| crystal | symmetry | case | functional | remark | net magnetic moment μ [μB/atom] | expt. |
|---|---|---|---|---|---|---|
| Pb2FeTaO6 | P4/mmm | +2.4% biaxial strain in the (001) plane, other dimensions held | DFT-r2SCAN | not the ground state | 0.50 | - |
| NaKNiF₄ | I4mm, no. 107 | - | HSE03 | - | 0.29 | - |
| cubic CaVO₃ | - | - | DFT-PBEsol | - | 0.07 | - |
| CoPtNi₂Al₄ | I4/mmm, no. 139 | -0.5% biaxial strain in the (001) plane | revPBE | - | 0.13 | - |
| VAsBr | Cmmm, no. 65 | - | DFT-PBEsol | - | 0.00 | - |
| CrSnNbO₆ | R3, no. 146 | - | DFT-r2SCAN | - | 0.11 | - |
| Li₄MoFe₃P₄ | Amm2, no. 38 | - | DFT-PBEsol | - | 0.23 | - |
| WVS₂Te₂ | P6̄m2, no. 187 | on the lattice of WMoS2Te2 | DFT-PBEsol | - | 0.16 | - |
| Mn₂PtNi₅ | P4/mmm, no. 123 | - | BLYP | - | 1.19 | - |
| L10 PdFe | P4/mmm | - | RPBE | - | 1.70 | PdFe (disordered fcc, Fm-3m): saturation moment per atom = 1.5 μB (298 K, atomically disordered) |
| Ti2CrMoAl12 | P4/mmm | +1.5% uniaxial strain along [100] | DFT-r2SCAN | - | 0.13 | - |
| CaMn₂Pb₂ | I4/mmm, no. 139 | - | vdW-DF2 | not the ground state | 1.46 | - |
| Fe₂Co₄TlGa | R3̄m, no. 166 | - | DFT-r2SCAN | - | 1.40 | - |
| FePtNi₂ | Pmmm, no. 47 | - | AM05 | - | 1.07 | - |
| CuMnO₂ | P1̄, no. 2 | at 4.5 GPa | DFT-r2SCAN | - | 0.00 | - |
| W2NiAl5 | P4/mmm | - | DFT-PBEsol | - | 0.02 | - |